1. ZrSi₂ (P6₂22): LDA (VWN) DOS within ~0.2 eV of E_F 0.468 states/eV per atom